Calculated properties

free-standing HfO₂ slab (parent phase: polar orthorhombic Pca21, orientation: (011), cation layers: 8), polar axis along c, each face with 1 × (2 N substituted for 3 O) per 37 Å² surface cell; HSE06 on r²SCAN+rVV10 geometries (remark: not checked against measurements; includes the effect of the field from its faces' net charge; rough, as the bare film leaves this phase); formation energy from the clean slab per 2 N substituted for 3 O (NH₃ consumed, H₂O released, negative if exothermic) 4.810 eV
free-standing Hf₀.₅Zr₀.₅O₂ slab (parent phase: polar orthorhombic Pca21, orientation: (011), cation layers: 8), polar axis: c, ordering: alternate Hf and Zr planes, cell area: 37 Å², adsorbed per face: 3 H₂O/cell, positive-to-negative face transfer: 1 H⁺/cell; one-shot HSE06 on r²SCAN+rVV10 orbitals and geometries (remark: not checked against measurements; rough, as the bare film leaves this phase); H₂O adsorption energy per cell relative to the bare film (negative = favorable) -5.965 eV
free-standing ZrO₂ slab (parent phase: polar orthorhombic Pca21, orientation: (111), cation layers: 8), P ∥ c, 4 H₂O(ads) per face, 46 Å² cell; r²SCAN+rVV10 (remark: this method missed its lab check; includes the effect of the field from its faces' net charge); [E(slab + n H₂O) − E(bare slab) − n E(H₂O)]/n -1.264 eV